* InAl3AsSb3 in Cm: DFT-r2SCAN hole effective mass mh* harmonically averaged over directions 0.177 mₑ
* Sr3ZnO4 in Cmmm: DFT-PBEsol (remark: doubtful) hole effective mass mh* harmonically averaged over directions 1.130 mₑ
* SrZn2Cl6 in C2/m: AM05 (remark: doubtful) hole effective mass mh* harmonically averaged over directions 2.362 mₑ
* HfMnCoGe in F-43m: DFT-r2SCAN hole effective mass mh* harmonically averaged over directions 0.368 mₑ
* AsSeCl in C2/m: DFT (LDA) hole effective mass mh* harmonically averaged over directions 0.649 mₑ, modulus of rigidity (Hill average) 13.07 GPa, polycrystalline Young's modulus (Hill) 34.21 GPa, Poisson's ratio (Voigt–Reuss–Hill average) 0.308
* As2OS2 in P1: r2SCAN+D4 hole effective mass mh* harmonically averaged over directions 0.515 mₑ
* Zn3Be3Se5Te in P3m1: DFT-r2SCAN hole effective mass mh* harmonically averaged over directions 0.386 mₑ
* K2CaMgF6 in Fm-3m: DFT-r2SCAN (remark: doubtful) hole effective mass mh* harmonically averaged over directions 3.295 mₑ
* In3GaAlP5 in R3m: OFR2 hole effective mass mh* harmonically averaged over directions 0.218 mₑ
* ScGeSbS4 in R3m: r2SCAN+rVV10 hole effective mass mh* harmonically averaged over directions 0.687 mₑ
* TaSbO5 in P4/n: DFT-PBEsol hole effective mass mh* harmonically averaged over directions 2.533 mₑ, modulus of rigidity (Hill average) 43.57 GPa, polycrystalline Young's modulus (Hill) 105.8 GPa, single-crystal elastic constant C11 96.89 GPa, single-crystal elastic constant C12 15.92 GPa, single-crystal elastic constant C13 43.72 GPa
* As2S2Te in R3m: MGGAC hole effective mass mh* harmonically averaged over directions 0.437 mₑ
* CsTlSnF6 in P312: DFT-PBEsol (remark: doubtful) hole effective mass mh* harmonically averaged over directions 5.098 mₑ
* TiAuIn in F-43m: mTASK hole effective mass mh* harmonically averaged over directions 0.857 mₑ
* MgCdGe2P4 in I-4: DFT-r2SCAN hole effective mass mh* harmonically averaged over directions 0.288 mₑ, modulus of rigidity (Hill average) 37.50 GPa, polycrystalline Young's modulus (Hill) 96.14 GPa, highest zone-center phonon frequency of the computed cell 385.0 1/cm, formation energy referenced to the I-42d phases of MgGeP2 and CdGeP2 -2.048 meV atom⁻¹, Poisson's ratio (Voigt–Reuss–Hill average) 0.282
* Hf2SnSiO8 in Cmm2: DFT-r2SCAN hole effective mass mh* harmonically averaged over directions 1.950 mₑ
* Al3AsSb2 in Pmm2: TASK hole effective mass mh* harmonically averaged over directions 0.306 mₑ
* YZr2NbO8 in I-4: DFT-PBEsol (remark: doubtful) hole effective mass mh* harmonically averaged over directions 1.834 mₑ
* Cs2PdS2 in Immm: DFT-r2SCAN hole effective mass mh* harmonically averaged over directions 1.251 mₑ
* Mg3AlGaS6 in R3m: DFT-r2SCAN hole effective mass mh* harmonically averaged over directions 0.877 mₑ
* As2Se5 in Fdd2: DFT-PBEsol hole effective mass mh* harmonically averaged over directions 1.877 mₑ
* Ca2GaNbO6 in I4/m: rMGGAC (remark: doubtful) hole effective mass mh* harmonically averaged over directions 2.031 mₑ
* MgCd2As2 in P-3m1: DFT-r2SCAN hole effective mass mh* harmonically averaged over directions 0.374 mₑ
* Cs2Na2HgP2 in R-3m: BLYP+D3(BJ) (remark: doubtful) hole effective mass mh* harmonically averaged over directions 1.771 mₑ